non-crystalline In–Ga–Zn oxide with [In]:[Ga]:[Zn] = 1:3:2, O atom (bonded to 2 Ga and 1 Zn at 1.84 to 1.95 Å), pristine, quenched model 1
functional: HSE06 on r2SCAN geometries
remark: such values missed their lab check; a learned potential made the glass
electric quadrupole coupling constant C_Q of the O-17 nucleus: -2.83 MHz

gallium mononitride, Na hopping between interstitial positions, path: the lowest for long-range travel along one line, charge +1
functional: DFT-PBEsol
remark: not checked against measurements
migration barrier Em: 2.33 eV
ΔVm (> 0 if the migration barrier rises under compression): 4.8 Å³
∂Em/∂ε_biax in the (001) plane, tensile strain positive: -198 meV/%
strain derivative of the migration barrier for uniaxial stress along [100] (tensile strain positive): -67 meV/%

amorphous SiO2 with 4.1 OH per 100 Å² of surface, reaction O-H* + HfCl4 → O-HfCl3* + HCl at a full inhibitor layer of CF3COOH (bound by CF3COOH + OH* → C2O2F3* + H2O; 3.4 per nm²), surface cell area 1.45 nm²
functional: optB88-vdW//r2SCAN+rVV10
remark: not checked against measurements; one patch of a glass that a learned potential made; the slab has a lower form
ETS − E(separated reactants): 0.48 eV
surface reaction barrier starting from the adsorbed state: 1.25 eV
TS energy on the inhibited surface relative to that on the uninhibited surface, each at its best site: 1.17 eV
final-state energy with products adsorbed, relative to reactants at infinite separation: 0.44 eV
reaction energy from the separated reactants to the separated products: 0.41 eV

bare W(110), reaction HfCpCl3 → C5H4Cl3Hf* + H* (by C-H scission; HfCpCl3 = trichloro(cyclopentadienyl)hafnium), 1.13 nm² cell, gas at 10 Pa
functional: transition-state theory on optB88-vdW//r2SCAN+rVV10
remark: r2SCAN+rVV10 missed its lab check on sticking probabilities; a lower path may exist; the adsorbed molecule has a nearly broken bond; with estimated vibrations
log10 of the net rate per site in s⁻¹ at 150 °C, for this reaction in the absence of competing ones: 4.1
log10 of the net rate per site in s⁻¹ at 250 °C, for this reaction in the absence of competing ones: 4.1
log10 of the net rate per site in s⁻¹ at 350 °C, for this reaction in the absence of competing ones: 4.1
log10 of the net rate per site in s⁻¹ at 450 °C, for this reaction in the absence of competing ones: 4.0

ligand redistribution Al(CH3)2Cl(g) + Si2H6(g) → AlH(CH3)2(g) + SiH3SiH2Cl(g)
functional: ωB97X-D3(BJ)
r(Al–Cl) of the reacting bond in the first reactant: 2.11 angstrom
first-reactant Mayer bond order for the Al–Cl bond that undergoes reaction: 1.14
atomic charge of Al in the first reactant from Hirshfeld population analysis: 0.58 e
d(Si–H) of the reacting bond in the second reactant: 1.49 angstrom
Si–H Mayer bond order in the second reactant (reacting bond): 0.95
reaction-site Si charge in the second reactant from Hirshfeld population analysis: 0.2 e

Mg_3/Gr, not reacted with the substrate
functional: rev-vdW-DF2
remark: the same calculation in r2SCAN+rVV10 missed its lab check; the heaped form may be barely stable, or a saddle
energy of the heaped or upright form less the flat-lying form: 0.04 eV

a-InGaZnO4 (cooling rate 270 K/ps), O atom (bonded to 1 In and 3 Zn; 3.99 Å from the defect) at an O vacancy holding two H (charge +2; as one H on metal and a hydroxyl; the missing O was bonded to 3 Zn; nearest metals Zn at 1.8 Å, Zn at 2.2 Å, Zn at 2.5 Å, Zn at 3.2 Å and In at 3.7 Å)
functional: LAK on r2SCAN geometries
remark: such values missed their lab check; a learned potential made the glass
electric quadrupole coupling constant C_Q of the O-17 nucleus: -0.94 MHz

trigonal Pd2In3 in P-3m1, No. 164, single-crystalline, specularity parameter p = 0, average over crystal orientations
functional: r2SCAN + a Boltzmann size-effect model
remark: not checked against measurements; its bulk resistivity comes from a calculation that missed its lab check
ρ(295 K) of a square wire, w = h = 5 nm: 39.7 μΩ cm
ρ(295 K) of a square wire, w = h = 10 nm: 24.3 μΩ cm
ρ(295 K) of a square wire, w = h = 20 nm: 16.5 μΩ cm
ρ(295 K) of a square wire, w = h = 50 nm: 11.8 μΩ cm

an adatom of In on free-standing monolayer phosphorene
functional: rev-vdW-DF2
remark: depends on the cell's size; a carrier spreads over the cell; not checked against measurements
binding energy of the free neutral atom to the sheet (positive if bound): 1.89 eV

amorphous Al2O3 with 7.2 OH per 100 Å² of surface, reaction C2H2N3* + H* → triazole at a full inhibitor layer of 1,2,4-triazole (bound by triazole + OH* → C2H2N3* + H2O; 2.7 per nm²), surface cell area 1.11 nm²
functional: r2SCAN+rVV10
remark: this method missed its lab check on layers' densities and losses; one patch of a glass that a learned potential made; the slab has a lower form
Ea: 2.38 eV
heat of reaction at the DFT energy level (ΔE), to adsorbed products: 1.03 eV
ΔE_rxn to the separated products: 2.96 eV
E_des of the gaseous product: 1.93 eV

bare (110) face of molybdenum, reaction BuPO3H2 → C4H10O3P* + H* (by C-H scission; BuPO3H2 = butylphosphonic acid), supercell area 1.12 nm², p_gas = 10 Pa
functional: transition-state theory on r2SCAN+rVV10
remark: this method missed its lab check on sticking probabilities; with estimated vibrations
log10(A / s⁻¹) for the reaction from the adsorbed state at 250 °C: 12.9
base-10 logarithm of the unimolecular rate constant from the adsorbed state in s⁻¹ at 250 °C: 6.8

Ga dangling bond (backed by three N) with Si in place of the Ga near the interface of SiO2 on the polar faces of GaN, in the GaN, 0.6 Å away from interface 1 with SiO2, gallium face (0001)
functional: DFT-HSE06
remark: one site in one model
net magnetic moment (spin only) in charge state 0: 0.00 Bohr magnetons
distance from the Si atom to its nearest bonded neighbor, N, in the 0 charge state: 1.879 angstrom
atomic charge of Si in the intrinsic atomic orbital basis, charge state 0: 0.72 e

w-Al0.67Sc0.33N with 6.25% Hf and 2.08% compensating vacancies on the cation sublattice, zero pressure, one Al28Sc16Hf3N48 SQS
functional: HSE06 on r2SCAN+rVV10 geometries
remark: this method missed its lab check
calculated energy gap (counting any defect levels): 3.68 eV

adsorbate-free Ru (0001) facet, N atom (in C2H6NSi; bonded to 2 C and Si) of reacted SiH3(NMe2) (split into C2H6NSi (on Ru) and 3 × H (on Ru)), coverage 0.99 × 10¹⁴ cm⁻²
functional: RPBE ΔSCF on r2SCAN+rVV10 geometries
remark: its lab check passed, but had no case like this; other products may be lower
N 1s binding energy (referenced to the Fermi level, calibrated to one measured line): 398.43 eV

ZnO(s) in P63mc, etch reaction ZnO(s) + 2 HCl(g) + CH3CN(g) → ZnCl2(CH3CN)(g) + H2O(g)
functional: HSE06-D3(BJ)//r2SCAN+rVV10
remark: only r2SCAN+rVV10 has a lab check's verdict
ΔE_rxn per atom removed (overall reaction): -0.65 eV

diamond cubic Si in Fd-3m, Sn on Si's site next to interstitial F, charge 0, spin 1/2, about Cs symmetry, nucleus: Si with 3 Si at 2.33 to 2.34 Å and 1 Sn at 2.51 Å, 2.51 Å from the atom with the most spin, mean of 2 alike
functional: r2SCAN on HSE06 geometries
remark: this charge is never the stable one; probably depends on the cell's size; the isotropic part lacks core polarization
²⁹Si Fermi contact term: -36.6 MHz
²⁹Si anisotropic hyperfine parameter b (with A∥ = a + 2b): -2.76 MHz

gaseous Al(tBu)2, name: bis(tert-butyl)aluminium
functional: ωB97X-D3(BJ)
Al–C interatomic distance (central atom to ligand): 2.014 angstrom
C–Al–C interatomic angle: 121 deg

amorphous In-Zn oxide (In:Zn = 1:2), O atom (bonded to 4 Zn; 3.15 Å from the defect) at an O vacancy (charge +2; the missing O was bonded to 1 In and 3 Zn; nearest metals In at 2.3 Å, Zn at 2.4 Å, Zn at 2.5 Å, Zn at 2.7 Å and Zn at 3.3 Å)
functional: DFT-r2SCAN
remark: such values missed their lab check; a learned potential made the glass
electric quadrupole coupling constant C_Q of the O-17 nucleus: -2.40 MHz
η (EFG): 0.85

In (single atom) / free-standing pristine hexagonal SiO2 bilayer, where the atom settles on the sheet
functional: r2SCAN+rVV10
remark: this method missed its lab check
d⊥ from the sheet mid-plane: 4.70 angstrom

cyclo-[CH(Si)CHCHCHCH] on Si-terminated CoSi2(111)
functional: rev-vdW-DF2
sum of net atomic Bader charges over the adsorbate: 0.30 e
ΔΦ_ads at an area of 1.12 nm² per adsorbate: -0.61 eV
highest harmonic vibrational frequency of the adsorbate: 3136 1/cm

*SiClF2 → *SiClF + *F on the Ni/Si-terminated NiSi(111) facet
functional: rev-vdW-DF2
remark: not checked against measurements
reaction energy with each species adsorbed separately: -0.36 eV

titanium at the coincidence-site-lattice interface between aluminum (111) and titanium-terminated TiN(111), 1 solute per 0.90 nm², 13:12 surface unit cell match, twist angle 16.1°, TiN strain -1.7% and -1.7%
functional: DFT-r2SCAN
remark: this method missed its lab check; an idealized interface, with no sites tried inside the TiN; may depend on the cell's size; the fracture surfaces are metastable; the conductor would break within itself first
Rice-Wang embrittlement energy per solute atom, signed negative for embrittlers and positive for cohesion enhancers, solute ending up on the TiN fracture surface: 1.95 eV
change in work of separation per unit area, solute on the TiN fracture surface: 0.35 J m⁻²

borophosphosilicate glass with a 3:2:14 molar ratio of boron to phosphorus to silicon (model composition Si28B6P4O75), reaction P-O + H2 → P-H + H-O of one molecule with one P-O bond, single site chosen for a low-energy product: bond length 1.57 Å, P under attack bound to 4 O, departing O bound to 1 P and 1 Si with a bond angle of 163°
functional: transition-state theory on r2SCAN+rVV10
remark: not checked against measurements; the glass is a bond-switching model; the highest of 2 saddles; the H passes by way of another atom; a higher saddle may lie on the way; no tunnelling or back reaction
log10(A/s⁻¹) at 25 °C (ZPE term included in A): 11.1
log10 of the rate constant in s⁻¹ from the pre-reaction complex at 400 °C: -6.1
decadic logarithm of the rate in s⁻¹, normalised per bond, with the dissolved molecules in equilibrium with 1 bar of gas at 400 °C: -10.0
log10(A/s⁻¹) at 400 °C (ZPE term included in A): 10.9
log10 of the rate constant in s⁻¹ from the pre-reaction complex at 900 °C: 0.9
decadic logarithm of the rate in s⁻¹, normalised per bond, with the dissolved molecules in equilibrium with 1 bar of gas at 900 °C: -2.9

gaseous GaMe2(Me-amd), name: (N,N'-dimethylacetamidinato)dimethylgallium
functional: binary-encounter-Bethe (BEB) theory on Hartree-Fock orbitals with an ωB97M-V threshold
remark: not checked against measurements
peak total electron-impact ionisation cross-section: 22.9 Å²
peak position of the electron-impact ionization cross section: 76 eV

Mo6 cluster on Cu(100), not reacted with the substrate
functional: DFT-PBEsol
remark: the same calculation in r2SCAN+rVV10 missed its lab check
energy of the heaped or upright form less the flat-lying form: 1.26 eV

protolytic elimination of HF from GaF3 + CH3OH to form Ga(CH3O)F2 in the gas phase
functional: PW6B95-D3(BJ)//ωB97X-D3(BJ)
molar reaction enthalpy ΔrH at T = 298 K: 18.9 kJ/mol

adsorbed antimony cluster of 5 atoms on single-layer WSe2, most favorable adsorption geometry found, cluster unreacted with the surface
functional: r2SCAN+rVV10
remark: this method missed its lab check
binding energy per atom relative to isolated adatoms (positive = bound): 2.02 eV
E_(N−1) + E1 − EN (adsorbed clusters and isolated adatom): 1.44 eV
Eb/n relative to isolated gas-phase atoms (positive = bound): 2.27 eV
energy required to break up into separate 3- and 2-atom clusters on the surface: 2.37 eV

ZrN in Fm-3m, free-standing 0.65 nm thick (110) film, 4 atomic layers, 300 K, current along [001]
functional: PBEsol + non-self-consistent spin-orbit coupling on rescaled r2SCAN geometries
remark: not checked against measurements; functionals differ widely on its moments
width-normalized ballistic conductance: 4.29 G₀/nm
ballistic conductance normalised to cross-sectional area: 0.516 ×10¹⁵ S/m²
conductance per unit cross section relative to bulk in the ballistic limit: 0.490
CRTA conductivity divided by the bulk value at identical τ: 0.286

elementary step SiCl3N(CH3)2* → SiCl2N(CH3)2* + Cl* on the Ru/Si-terminated (110) surface of RuSi in the CsCl structure type
functional: optB88-vdW//rev-vdW-DF2
remark: not checked against measurements
reaction energy with each species adsorbed separately: -0.81 eV

reaction of H2O2 with Ge(OH)3–OGeH3 (model compound for GeO2) in water that cleaves the Ge–O linkage but not the reagent's O–O bond, extra explicit waters: 3, etchant: 1 M, mechanism: associative
functional: ωB97M-V/SMD//B3LYP-D4
remark: this method missed its lab check; the vibrations don't confirm a saddle
activation free energy from the separated reactants to the first transition state (Ge–O bond formation) at 25 °C: 47.0 kJ/mol

NH2/NH-terminated amorphous Si3N4 (4.3 NH2/nm², 4.3 NH/nm²), reaction C2H3O2* + H* → AcOH at a full inhibitor layer of acetic acid (bound by AcOH + NH2* → C2H3O2* + NH3; 4.3 per nm²), surface cell area 1.16 nm²
functional: transition-state theory on HSE06-D3(BJ)//r2SCAN+rVV10
remark: r2SCAN+rVV10 missed its lab check on layers' densities and losses; its edge-sharing tetrahedra may be unusually reactive; one patch of a glass that a learned potential made; the slab has a lower form
Ea,des of the gaseous product at 250 °C (Arrhenius): 2.12 eV
common logarithm of k_des in s⁻¹ for the volatile product at 250 °C: -2.1

breaking of the Si-N bond by HF2⁻(aq) in SiN_x modeled as the cluster Si(NH2)3-NHSiH3, extra explicit waters: 3, etchant: 1 M, mechanism: associative
functional: DLPNO-CCSD(T)/CBS//B3LYP-D4 plus ωB97M-V/SMD solvation
remark: this method missed its lab check; the change with temperature is unreliable; probably overstates the barrier, as another protonated group would leave first; ωB97M-V's Si-N barriers are far below those from measured etch rates
log10 of the Eyring rate constant per bond (s⁻¹) at 80 °C and 1 M etchant: 2.7